Simulation summary

reaction Mo(N(CH3)2)4* → Mo(N(CH3)2)3* + N(CH3)2* on Mo(321) by optB88-vdW//rev-vdW-DF2 (remark: the same calculation in rev-vdW-DF2 missed its lab check; no saddle, as the path falls straight to the products) -> energy of the highest point on the proposed path relative to the adsorbed reactant 0.10 eV, Ea,app along the proposed path (gas-phase reactant as reference) -4.16 eV